Calculated properties

At the r2SCAN level, SnWO4 (tin(II) tungstate) (Ama2) shows an enthalpy of formation of -1.97 eV atom⁻¹. Measurements on SnWO4 (phase not stated) find a formation enthalpy of -1163 kJ/mol (298 K). According to r2SCAN, La3Pt2Si (Cmcm) has an enthalpy of formation of -1.08 eV atom⁻¹. According to r2SCAN+rVV10, CsK2As7P4 (P1) has an enthalpy of formation of -0.32 eV atom⁻¹. At the r2SCAN+rVV10 level, Pb2Sb2Te5 (P-3m1) shows an enthalpy of formation of -0.28 eV atom⁻¹. At the r2SCAN+rVV10 level, Rb2PdP2 (Cmcm) shows an enthalpy of formation of -0.62 eV atom⁻¹. According to r2SCAN+rVV10, Li6Mg5In4Cl20 (C2/m) (non-spin-polarized) has an enthalpy of formation of -1.89 eV atom⁻¹. At the r2SCAN+D4 level, AcHO (F-43m) shows an enthalpy of formation of -2.38 eV atom⁻¹. According to r2SCAN+rVV10, RbHTe (R3m) has an enthalpy of formation of -0.64 eV atom⁻¹. At the r2SCAN+rVV10 level, CsAgCdSe2 (P2_1/c) shows an enthalpy of formation of -0.82 eV atom⁻¹. According to r2SCAN, Ba2Po5Te (P4/mmm) has an enthalpy of formation of -0.85 eV atom⁻¹. According to r2SCAN, Mg2TiO4 (dimagnesium titanate) (Pnma) has an enthalpy of formation of -3.10 eV atom⁻¹. Experimentally, Mg2TiO4 (Fd-3m) has a formation enthalpy of -2164 kJ/mol (298 K). According to r2SCAN+rVV10, CsGaSbBr7 (Pnma) has an enthalpy of formation of -1.11 eV atom⁻¹.